First-principles data

| crystal | space group | system | theory | result |
|---|---|---|---|---|
| tetragonal VZrN2 | #123 | - | r²SCAN | DOS within ~0.2 eV of E_F 0.407 states/eV per atom; mean Fermi velocity ⟨v_F⟩ 4.075 10⁵ m/s; spin polarization near the Fermi level 52.16 %; highest spin moment of any atom 1.683 Bohr magnetons |
| tetragonal MnBiO2S | #99 | - | AM05 | DOS within ~0.2 eV of E_F 0.152 states/eV per atom; spin polarization near the Fermi level 100 %; highest spin moment of any atom 3.594 Bohr magnetons |
| trigonal ReMoS3Se | #156 | ε_biax = -3% in the (0001) plane, all other strains zero | PBE+D3(BJ) | DOS within ~0.2 eV of E_F 0.271 states/eV per atom; strain energy E_s 23.36 meV/atom; average of the two in-plane principal stresses (tension taken as positive) -7.995 GPa |
| trigonal SnGe5 | #156 | under an applied pressure of 3 GPa | PBE | DOS within ~0.2 eV of E_F 0.048 states/eV per atom |